DFT results

LDA predicts that BaScRhO6 (space group P312) has a density of states within about 0.2 eV of the Fermi level of 0.923 states/eV per atom and a largest spin moment on one atom of 0.005 μB.

B3PW91 gives Li₂BaSiO₄ (space group I4̄2m) (ε_biax = +2% in the (100) plane) a theoretical band gap of 6.6 eV.

HSE06 gives scandium germanide (Sc₅Ge₃) (space group P6₃/mcm) (uniaxial strain ∥ [11̄00]: +1.6%) a density of states within about 0.4 eV of the Fermi level of 0.425 states/eV per atom, an energy relative to the unstrained cell of 3.122 meV/atom and a uniaxial stress, positive in tension of 3.074 GPa.

SevenNet-l3i5 (machine-learned potential) predicts that Hf3Zr3FeBi2 (space group P-62m) has a formation energy of -0.3 eV/atom.

PBEsol predicts that calcium zinc silicide (CaZnSi) (space group P6̄m2) has a formation energy of -0.4 eV/atom.

M06-SX predicts that the V-Rh compound VRh₃ (space group Pm3̄m) (ε_biax = +1.6% in the (111) plane) has a density of states within about 0.2 eV of the Fermi level of 0.313 states/eV per atom and a mean Fermi velocity of 8.834 10⁵ m/s.

r2SCAN predicts that the Pt-Fe-Ni compound PtFe₆Ni₇ (space group P4/mmm) has a volume of 12 Å³/atom.

r2SCAN+D3(BJ) predicts that C8H6N2O2Te4 (space group P-1) (at 8 GPa) has a lattice constant a of 3.605 Å, a lattice constant b of 6.433 Å, a lattice constant c of 11.10 Å, a density of 4.574 g/cm³, a mean distance to the nearest neighbour of 1.367 Å and a shortest distance from H to its first shell of neighbours of 1.084 Å.